Computed values

crystal, symmetry, functional, calculated energy band gap [eV]
Sr2MnSnO6, "Fm-3m, no. 225", r²SCANh, 2.03